Simulation summary

* AuLuSn (P63mc), at 4.5 GPa: WC density of states at the Fermi level 0.146 states/eV per atom
* MoTaS2Se2 (P-6m2), on the lattice of MoReS2Se2: PBE+D3(BJ) density of states at the Fermi level 0.464 states/eV per atom
* NbMoS2Se2 (P-6m2), at 6 GPa: LDA density of states at the Fermi level 0.543 states/eV per atom
* NbS3Se3Sn2 (P3m1), -1.5% biaxial strain in the (0001) plane: rev-vdW-DF2 density of states at the Fermi level 0.318 states/eV per atom, energy relative to the unstrained cell 4.589 meV/atom, mean in-plane stress, positive in tension -2.213 GPa
* Ag3Li (P63/mmc), +1% biaxial strain in the (0001) plane: PBE+D3(BJ)-ATM density of states at the Fermi level 0.315 states/eV per atom, energy relative to the unstrained cell 1.231 meV/atom, mean in-plane stress, positive in tension 1.225 GPa
* NbO6Sr2Zr (P4/mmm): GGA-PBEsol density of states at the Fermi level 0.211 states/eV per atom
* AgHg2N (P4/mmm): MS2 density of states at the Fermi level 0.386 states/eV per atom, mean Fermi velocity 6.285 10⁵ m/s
* AlAs2CuPb (Pmmm): LDA (remark: doubtful) density of states at the Fermi level 0.296 states/eV per atom
* Mn2FeCo (P4/mmm), +1% uniaxial strain along [001]: LDA (VWN) density of states at the Fermi level 1.095 states/eV per atom, mean Fermi velocity 2.139 10⁵ m/s, spin polarisation near the Fermi level 72.00 %, largest spin moment on one atom 2.111 μB
* Ba2MnO6Ti (P4/mmm): AM05 (remark: not the ground state) density of states at the Fermi level 0.152 states/eV per atom, spin polarisation near the Fermi level 100 %, largest spin moment on one atom 2.698 μB
* SnTiS4 (P2/m): LDA density of states at the Fermi level 0.183 states/eV per atom
* InLi2Pd (F-43m): GGA-PBE density of states at the Fermi level 0.384 states/eV per atom, mean Fermi velocity 8.695 10⁵ m/s
* rock salt HfN: GGA-PBE density of states at the Fermi level 0.299 states/eV per atom, mean Fermi velocity 11.17 10⁵ m/s
* Bi2S3Sb (P-3m1), at 1 GPa: PBE+D3(BJ) (remark: doubtful) density of states at the Fermi level 0.508 states/eV per atom
* B2NSb (P3m1): r²SCAN density of states at the Fermi level 0.205 states/eV per atom, mean Fermi velocity 3.699 10⁵ m/s
* Gd2Au2GaBi (P-6m2): GGA-PBEsol density of states at the Fermi level 0.615 states/eV per atom, spin polarisation near the Fermi level -20.05 %, largest spin moment on one atom 7.030 μB
* Ba2BiO6V (Pm): GGA-PBEsol density of states at the Fermi level 0.229 states/eV per atom, spin polarisation near the Fermi level 73.33 %, largest spin moment on one atom 0.297 μB
* SrPd5 (P6/mmm), on the lattice of SrCu5: GGA-PBE (remark: doubtful) density of states at the Fermi level 0.728 states/eV per atom
* CdCu3O4 (Pm), at 5 GPa: r2SCAN+SOC density of states at the Fermi level 0.525 states/eV per atom
* cubic CNb: revPBE density of states at the Fermi level 0.367 states/eV per atom, mean Fermi velocity 8.155 10⁵ m/s
* CdS3Si, nanosheet: r²SCAN density of states at the Fermi level 0.315 states/eV per atom
* InS (P63/mmc), started as NiAs type: LDA density of states at the Fermi level 0.314 states/eV per atom, mean Fermi velocity 7.421 10⁵ m/s
* Si2TaTi (Pmc21): rev-vdW-DF2 (remark: doubtful) density of states at the Fermi level 0.465 states/eV per atom
* AuS3Sb (R3c), at 0.5 GPa: GGA-PBE density of states at the Fermi level 0.449 states/eV per atom
* ordered AuCuIn0.5Al0.5 (P-6m2): LDA density of states at the Fermi level 0.202 states/eV per atom
* MoRuSi (P-62m): r2SCAN+rVV10 density of states at the Fermi level 1.233 states/eV per atom
* NiCuAl (P3m1): GGA-PBEsol density of states at the Fermi level 0.498 states/eV per atom, mean Fermi velocity 5.223 10⁵ m/s
* Ag2Ga (P-62m), at 6 GPa: GGA-PBEsol (remark: doubtful) density of states at the Fermi level 0.317 states/eV per atom
* NiSn2Zn (P-3m1), -1% biaxial strain in the (0001) plane: GGA-PBEsol density of states at the Fermi level 0.379 states/eV per atom, mean Fermi velocity 9.059 10⁵ m/s, energy relative to the unstrained cell 2.236 meV/atom, mean in-plane stress, positive in tension -1.840 GPa
* In (Im-3m): RPBE density of states at the Fermi level 0.515 states/eV per atom
* ZrTaNbVC4 (R3m), +3% biaxial strain in the (0001) plane, other dimensions held: r2SCAN+D3(BJ)-ATM+SOC density of states at the Fermi level 0.457 states/eV per atom
* ZnSiPAs (R3m), -1% biaxial strain in the (0001) plane: vdW-DF-cx density of states at the Fermi level 0.286 states/eV per atom, mean Fermi velocity 4.419 10⁵ m/s, energy relative to the unstrained cell 1.773 meV/atom, mean in-plane stress, positive in tension -1.340 GPa